Simulation summary

Task: estimate the HSE06 hybrid DFT result for neutral H in an interstitial position in Ta$_{2}$AlC in R3m (28-atom cell, from the pure elements) (remark: doubtful: it includes the strain energy of another functional's geometry).
Answer: defect formation enthalpy ΔH$_{f}$ 0.2 eV

Q: What does r2SCAN+SOC give for a neutral Ru antisite on the Cu site in SrRuCuO$_{5}$ in C2/c (32-atom cell, from the pure elements) (remark: doubtful: it includes the strain energy of another functional's geometry)?
A: The defect formation enthalpy ΔH$_{f}$ is -1.5 eV.

Q: What does DFT (PBEsol) give for a neutral Co antisite on the Mg site (next to 12 Co, 3 Mg and 1 Nb) in Mg$_{3}$NbCo$_{8}$ in P3m1 (36-atom cell, from the pure elements)?
A: The defect formation enthalpy ΔH$_{f}$ is 0.8 eV.

Q: What does PET-OMat-S (machine-learned potential) give for a neutral Cu-site vacancy in Sc$_{2}$IrCu in P4/mmm (32-atom cell, from the pure elements)?
A: The defect formation enthalpy ΔH$_{f}$ is 0.7 eV.